First-principles data

According to RPBE//rev-vdW-DF2, the reaction Ru(acac)3* + O* → Ru(CH3C(O)CHC(CH2)O)(acac)2* + OH* on Ru(0001) precovered with 5.0 O per nm² (1.59 nm² cell, acac: acetylacetonate) has an E$_{act}$ vs. separately adsorbed reactants of 1.12 eV.
According to r²SCAN ΔSCF, Mg on Hf's site next to Y on Zr's site in HfZrO4 in Pc (polar orthorhombic phase, Hf and Zr in alternate (001) planes, charge -1, atom: Mg with 6 O at 1.99 to 2.22 Å, part of the defect) (remark: such values missed their lab check, which had only other elements; the frozen core may make Mg's shifts 10 to 20% too large) has a ΔE$_B$(Mg 2p) relative to Mg_Hf (q = -2) of 0.16 eV, an initial-state Mg 2p binding-energy shift with respect to the Mg_Hf defect with charge -2 of 0.18 eV and a final-state relaxation contribution to the Mg 2p BE shift (reference: Mg on the Hf sublattice at charge -2) of -0.02 eV.
According to PBEsol, an NbOI2-type monolayer of NbOI2 (at +4% strain along the halogen-bridged axis with the other axis held, relaxed from a polar start) (remark: not checked against measurements; it has no polar well) has a lattice constant along the M–O chain axis of 3.860 Å, a lattice constant along the halogen-bridged axis of 7.765 Å, a height difference h between the uppermost and lowermost atomic planes of 4.48 Å, a metal dimerization, long minus short metal-metal distance across the halogen bridges of 1.293 Å, an in-plane 2D stress along the metal–oxygen chain direction (positive = tensile) of 0.24 N/m and a 2D stress σ along the halide-bridged axis, positive for tension of 2.37 N/m.
At the r²SCAN+rVV10 on rescaled r²SCAN geometries level, migration of the N interstitial in TiB$_2$ in P6/mmm (remark: not checked against measurements; one hop wasn't confirmed by a DFT saddle, so a barrier may be higher; reaching this path from the most stable site may cost more) shows a migration barrier for 3D diffusion without ZPE correction of 0.42 eV and an activation energy for three-dimensional migration including r2SCAN zero-point energy of 0.39 eV.
At the DD-r²SCAN level, a vacancy–Si defect pair (VAs–SiAs) in GaAs (in its lowest form at each charge) (remark: the pair may not be bound) shows a relaxation volume for q = -2, E$_F$ at the VBM of -25.7 Å3, a relaxation volume in charge state -2 with the Fermi level at the conduction band minimum of -62.2 Å3, a minimum dE_f/dε over defect orientations for biaxial tensile strain in the (001) plane, q = -2, E$_F$ at the VBM of 40 meV/%, a largest (most positive) strain derivative of the formation energy among defect orientations, (001) biaxial tension, charge state -2, Fermi level at the valence band maximum of 331 meV/%, a strain sensitivity of the defect formation energy under [110] uniaxial tensile stress, signed minimum over orientations (q = -2, Fermi level at VBM) of 13 meV/% and a formation energy change per unit tensile strain under [110] uniaxial stress, highest value over orientations, q = -2, E$_F$ at the valence band maximum of 171 meV/%.
According to PBEsol on HSE06 geometries, an Y–La defect pair (YAl–LaAl) in sapphire (Al$_2$O$_3$) (charge +2, spin 1, about C1 symmetry, nucleus: La with 10 O at 2.14 to 2.97 Å, part of the defect, 4.21 Å from the atom with the most spin) has a Voronoi spin population of the atom of 0.064 electrons.
At the rev-vdW-DF2 level, the band of the O-H stretch of weakly hydrogen-bonded OH bonded to Si (the higher in wavenumber of 2 such; 2 modes per cell) at the reacting site before the step O-H* + GaMe3 → O-GaMe2* + CH4 on α-cristobalite SiO$_2$(101) surface with 4.9 single silanol groups per nm² (1.6 nm² cell) shows a mean length of the bonds involved in the stretch of 0.976 Å.
At the r²SCAN on r²SCAN+rVV10 geometries level, a Cl atom (bonded to 3 Ta of the surface) of reacted MoO2Cl2 (split into ClMo (on Ta), 2 × O (on Ta) and Cl (on Ta)) on bare θ-TaN(0001), ending in Ta (coverage 1.12 per nm²) (remark: the surface is metastable, as it has a lower form; other products may be lower) shows a net Bader charge of the chlorine atom in the ground state of -0.64 e, an atoms-in-molecules (AIM) charge on Cl with the core vacancy present and its charge counted of -0.10 e and an increase in the adsorbate's Bader electron population with the core hole (an overestimate of the charge transfer) of 0.56.
According to LAK on r²SCAN+rVV10 geometries, 2H-WSe$_2$ (space group P63/mmc) with Zr replacing 4.17% of the W atoms (6.7×10²⁰ cm⁻³) (bulk layered crystal, periodic array of neutral dopants, at the undoped r2SCAN+rVV10 lattice, no spin-orbit coupling) (remark: not checked against measurements) has a doping-induced shift of the lowest VBM-derived level of -0.565 eV, a spectral weight carried by the lowest component of the split valence band maximum of 12 %, a shift caused by doping in the second lowest of the levels split from the top of the valence band of 0.141 eV and a share of the valence-band-edge spectral weight in the second-lowest split level of 86 %.
At the ωB97M-V//ωB97X-D3(BJ) level, the gas-phase protolysis Ir(EtCp)(CO)2 + CH3OH → Ir(CH3O)(CO)2 + EtCpH (EtCpH: 1-ethylcyclopentadiene) shows an Eckart tunnelling factor κ at 100 °C for the highest TS of 1, an Eckart tunnelling factor κ at 200 °C for the highest TS of 1, an Eckart tunnelling factor κ at 300 °C for the highest TS of 1 and an Eckart tunnelling factor κ at 400 °C for the highest TS of 1.
At the HSE06//r²SCAN+rVV10 level, Ge(100)-(2×1) with singly Cl-capped dimer atoms and 6.3 O/nm² adsorbed (1.28 nm² cell) (remark: a rebuilt layer, which a real surface needn't reach; r2SCAN+rVV10 missed its lab check on level shifts) shows a VBM of the upper half of the slab vs. vacuum of -6.68 eV and an E$_{LUMO}$ − E$_{vac}$ for the upper half of the slab of -4.80 eV.
At the HSE06 on r²SCAN geometries level, an O atom (bonded to 3 Ga; 2.80 Å from the defect) at an O vacancy holding one H (charge +1; as H on metal; the missing O was bonded to 1 Ga and 3 Zn; nearest metals Ga at 1.9 Å, Zn at 2.1 Å, Zn at 2.7 Å, Ga at 2.8 Å and Zn at 3.1 Å) in amorphous gallium-zinc oxide (1:1 Ga:Zn) (remark: such values missed their lab check; a learned potential made the glass) shows a ¹⁷O QCC (C_Q) of 6.11 MHz.